4H-SiC (space group P63mc), As on Si's site next to vanadium (V, which isn't a vacancy) on Si's site, 4H polytype, charge +1, spin 1/2, on the hexagonal site of Si and the quasi-cubic site of Si, about Cs symmetry, nucleus: Si with 4 C at 1.86 to 1.89 Å, 3.11 Å from the atom with the most spin, mean of 2 alike by r²SCAN on HSE06 geometries (remark: the isotropic part lacks core polarization) -> isotropic part of the ²⁹Si hyperfine tensor -31.0 MHz, axial component b of the ²⁹Si hyperfine tensor (A∥ = a + 2b) -1.89 MHz
zircon (ZrSiO4), Va_O–N_O center, charge 0, spin 1/2, about Cs symmetry, nucleus: Si with 2 O at 1.63 Å and 1 N at 1.64 Å, with the most spin by HSE06 (remark: this charge is never the stable one; the isotropic part lacks core polarization) -> isotropic part of the ²⁹Si hyperfine tensor -266 MHz, axial component b of the ²⁹Si hyperfine tensor (A∥ = a + 2b) -35.5 MHz